Simulation summary

crystal & system & theory & remark & result \\
\hline
non-crystalline In–Ga–Zn oxide with [In]:[Ga]:[Zn] = 10:1:1 & O atom (bonded to 2 In, 1 Ga and 1 Zn at 1.88 to 2.15 Å), pristine structure from quench run 4 & LAK on r2SCAN geometries & such values missed their lab check; a learned potential made the glass & ¹⁷O QCC (C_Q) 2.25 MHz \\
non-crystalline In–Ga–Zn oxide with [In]:[Ga]:[Zn] = 4:2:3 & O atom (bonded to 1 In, 1 Ga and 1 Zn at 1.80 to 2.14 Å), pristine structure from quench run 6 & LAK on r2SCAN geometries & such values missed their lab check; a learned potential made the glass & ¹⁷O QCC (C_Q) 3.66 MHz \\
non-crystalline InGaZnO4 & O atom (bonded to 2 In, 1 Ga and 1 Zn; 3.47 Å from the defect) at an O vacancy holding two H (charge +2; as one H on metal and a hydroxyl; the missing O was bonded to 1 In, 1 Ga and 1 Zn; nearest metals Zn at 1.9 Å, Ga at 2.0 Å, In at 2.5 Å, Ga at 2.7 Å and Ga at 3.1 Å) & LAK on r2SCAN geometries & such values missed their lab check; a learned potential made the glass & ¹⁷O QCC (C_Q) -2.78 MHz \\
non-crystalline In–Ga–Zn oxide with [In]:[Ga]:[Zn] = 2:1:3 & O atom (bonded to 2 In, 1 Ga and 1 Zn; 3.30 Å from the defect) at an O vacancy (charge 0; the missing O was bonded to 2 In, 1 Ga and 1 Zn; nearest metals In at 1.9 Å, In at 2.2 Å, Ga at 2.4 Å, Zn at 3.0 Å and Zn at 3.4 Å) & DFT (r2SCAN) & such values missed their lab check; a learned potential made the glass; includes a lasting rearrangement of the glass & ¹⁷O QCC (C_Q) 1.04 MHz; η (EFG) 0.82 \\
non-crystalline In–Ga–Zn oxide with [In]:[Ga]:[Zn] = 2:2:1 & O atom (neighbours Ga at 1.90 Å (which has 3 O), In at 2.14 Å (5 O), In at 2.14 Å (5 O); 2.89 Å from the defect) at interstitial H (charge -1; as H on metal; nearest metals Ga at 1.6 Å, In at 2.5 Å, Zn at 3.3 Å, Zn at 3.3 Å and In at 3.3 Å) & LAK on r2SCAN geometries & such values missed their lab check; a learned potential made the glass; usually not the lowest form at this charge & ¹⁷O QCC (C_Q) 4.91 MHz; η (EFG) 0.56 \\
amorphous In-Ga oxide (In:Ga = 3:1) & O atom (bonded to 4 In at 2.15 to 2.36 Å), defect-free, quenched sample 3 & HSE06 on r2SCAN geometries & such values missed their lab check; a learned potential made the glass & ¹⁷O QCC (C_Q) 3.15 MHz \\
non-crystalline In–Ga–Zn oxide with [In]:[Ga]:[Zn] = 1:3:2 & O atom (bonded to 1 In and 3 Zn; 4.00 Å from the defect) at interstitial H (charge -1; as a hydroxyl; nearest metals Zn at 2.6 Å, In at 2.6 Å, In at 2.7 Å, Ga at 3.0 Å and Ga at 3.1 Å) & DFT (r2SCAN) & such values missed their lab check; a learned potential made the glass; metals trap two of the electrons, and in HSE06 such forms are almost never as stable as charge +1; the sign means little, as η is near 1 & ¹⁷O QCC (C_Q) -2.33 MHz; η (EFG) 0.90 \\
non-crystalline In–Ga–Zn oxide with [In]:[Ga]:[Zn] = 5:1:6 & O atom (bonded to 1 In and 2 Zn; 2.64 Å from the defect) at an O vacancy holding one H (charge +1; as H on metal; the missing O was bonded to 2 In and 2 Zn; nearest metals Zn at 2.0 Å, In at 2.2 Å, Zn at 2.2 Å, In at 2.3 Å and Ga at 3.7 Å) & DFT (r2SCAN) & such values missed their lab check; a learned potential made the glass & ¹⁷O QCC (C_Q) 4.24 MHz; η (EFG) 0.89 \\